We ran r2SCAN molecular dynamics on one impact of a neutral 25 eV F atom on fluorinated monoclinic HfO2(-111), with 18.3 F per nm² (incident along the normal, aimed at a point 0.1 Å from the highest Hf atom, on a line that passes 0.54 Å from F 1.8 Å above the top and 0.10 Å from Hf at the top, slab at 0 K) (remark: one trajectory, not a mean) and found that its total kinetic energy of the atoms remaining at the end of the 226 fs trajectory is 6.57 eV, its final ΔE_pot (t = 226 fs) is 9.63 eV and its energy transferred to the surrounding solid, modelled by damping, over the full 226 fs trajectory is 3.27 eV. We ran r2SCAN molecular dynamics on one impact of a neutral 35 eV Ar atom on rearranged form of bare β-Si3N4(0001) (incident along the normal, aimed at a point 0.1 Å from the highest Si atom, on a line that passes 0.10 Å from Si 0.6 Å below the top and 1.66 Å from N at the top, slab at 0 K) (remark: one trajectory, not a mean) and found that its total kinetic energy of the atoms remaining at the end of the 285 fs trajectory is 4.98 eV, its final ΔE_pot (t = 285 fs) is 5.94 eV and its energy transferred to the surrounding solid, modelled by damping, over the full 285 fs trajectory is 22.18 eV. When one impact of a neutral 35 eV Ar atom on WSe₂ monolayer (perpendicular incidence, impact site 0.1 Å from the centre of the largest hollow among the top atoms, path missing one top Se by 1.81 Å and another top Se by 1.94 Å, slab temperature 0 K) is calculated with r2SCAN molecular dynamics (remark: one trajectory, not a mean), the total kinetic energy of the atoms remaining at the end of the 384 fs trajectory is 9.56 eV, the final ΔE_pot (t = 384 fs) is 13.01 eV and the energy transferred to the surrounding solid, modelled by damping, over the full 384 fs trajectory is 2.07 eV. When one impact of a neutral 25 eV Kr atom on pristine Cu(111) (normal incidence, impact parameters 0.71 Å and 1.90 Å to two topmost Cu atoms, T = 0 K) is calculated with r2SCAN molecular dynamics (remark: one trajectory, not a mean), the total kinetic energy of the atoms remaining at the end of the 433 fs trajectory is 5.19 eV, the final ΔE_pot (t = 433 fs) is 6.37 eV and the energy transferred to the surrounding solid, modelled by damping, over the full 433 fs trajectory is 11.79 eV. When one impact of a neutral 25 eV Ar atom on initially bare TiN(100), after 5.6 exchanges per nm² of N for O (along the normal, targeting a point 0.1 Å from the highest Ti, on a line 0.10 Å from Ti 0.2 Å below the top and 1.94 Å from N at the top, slab at 0 K) is calculated with r2SCAN molecular dynamics (remark: one trajectory, not a mean), the total kinetic energy of the atoms remaining at the end of the 363 fs trajectory is 4.97 eV, the final ΔE_pot (t = 363 fs) is 6.28 eV and the energy transferred to the surrounding solid, modelled by damping, over the full 363 fs trajectory is 10.69 eV. When one impact of a neutral 50 eV Ar atom on Si(111), with one CH3 on each top Si atom (incident along the normal, on a line that passes 1.03 Å from H 2.3 Å above the top and 1.30 Å from H 2.3 Å above the top, slab at 0 K) is calculated with r2SCAN molecular dynamics (remark: the slab is thin for this impact; one trajectory, not a mean), the total kinetic energy of the atoms remaining at the end of the 360 fs trajectory is 11.71 eV, the final ΔE_pot (t = 360 fs) is 24.12 eV and the energy transferred to the surrounding solid, modelled by damping, over the full 360 fs trajectory is 11.36 eV.